Simulation summary

* orthorhombic MgZn3SeTe3 (space group Amm2): PBEsol lowest zone-center optical phonon frequency (negative if imaginary) 32.65 cm^-1
* tetragonal Fe4MnPd3 (space group P4/mmm): PET-OMat-S (machine-learned potential) lowest zone-center optical phonon frequency (negative if imaginary) 78.01 cm^-1
* trigonal Ba3CaSn2O9 (space group P-3m1): MACE-MPA-0 (machine-learned potential) lowest zone-center optical phonon frequency (negative if imaginary) 19.94 cm^-1
* orthorhombic ZrV3N4 (space group Cmmm): MACE-MPA-0 (machine-learned potential) lowest zone-center optical phonon frequency (negative if imaginary) -146.9 cm^-1
* monoclinic AgSn2Sb3 (space group Cm): MACE-MPA-0 (machine-learned potential) lowest zone-center optical phonon frequency (negative if imaginary) 23.11 cm^-1
* tetragonal PbGe9 (space group I-4m2): MACE-MPA-0 (machine-learned potential) lowest zone-center optical phonon frequency (negative if imaginary) 41.52 cm^-1
* rhombohedral Pt3Pd4 (space group R3): EAM (force field) lowest zone-center optical phonon frequency (negative if imaginary) 94.94 cm^-1
* tetragonal CrIr2Ni9 (space group P4/mmm): SevenNet-l3i5 (machine-learned potential) lowest zone-center optical phonon frequency (negative if imaginary) 85.68 cm^-1
* Fe2Ir5Ni2Si (space group P4/mmm): PET-OMat-S (machine-learned potential) lowest zone-center optical phonon frequency (negative if imaginary) 50.95 cm^-1
* monoclinic ZrW2VC4 (space group C2/m): MACE-MPA-0 (machine-learned potential) lowest zone-center optical phonon frequency (negative if imaginary) 75.82 cm^-1
* ReFeRhGe (space group F-43m): PBEsol lowest zone-center optical phonon frequency (negative if imaginary) 144.7 cm^-1
* orthorhombic CaMgZr2O6 (space group Pmn2_1): MACE-MPA-0 (machine-learned potential) lowest zone-center optical phonon frequency (negative if imaginary) -108.6 cm^-1
* cubic ScHfIrCo (space group F-43m): MACE-MPA-0 (machine-learned potential) lowest zone-center optical phonon frequency (negative if imaginary) 125.2 cm^-1
* gray As (space group R-3m), +2.4% biaxial strain in the (0001) plane, other dimensions held: rev-vdW-DF2 lowest zone-center optical phonon frequency (negative if imaginary) 156.0 cm^-1
* tetragonal TaW2Mo3 (space group I4/mmm): PET-MAD-S 1.6 (machine-learned potential) lowest zone-center optical phonon frequency (negative if imaginary) 84.18 cm^-1
* Ta8N (space group P42/mnm): PET-OMat-S (machine-learned potential) lowest zone-center optical phonon frequency (negative if imaginary) 57.59 cm^-1